First-principles data

compound & space group & functional & calculated band-gap energy [eV] \\
\hline
Ti3V2N4 & C2/m, #12 & HSE06 hybrid DFT & 0.0 \\